Calculated properties

Task: estimate the RPBE result for the (100) surface of AuSb2 (C2/c) (slab: large) (remark: relaxed again to an a axis 6% longer than its try's).
Answer: adsorption energy of OH by RPBE 0.21 eV, adsorption energy of CH3 by RPBE 0.61 eV and adsorption energy of OH less that of CH3 by RPBE -0.40 eV

Q: What does RPBE give for the (20-1) surface of Sr3IrZn3 (C2/m)?
A: The adsorption energy of OH by RPBE is -1.71 eV, the adsorption energy of Cl by RPBE is -2.67 eV and the adsorption energy of Cl less that of OH by RPBE is -0.968 eV.

Task: estimate the RPBE result for the MgHf4N5(001) surface (No. 87) (slab: large).
Answer: adsorption energy of OH by RPBE -1.57 eV

Task: estimate the RPBE result for W3B2 (No. 127) (remark: −1.78 eV on another face).
Answer: adsorption energy of OH by RPBE -0.999 eV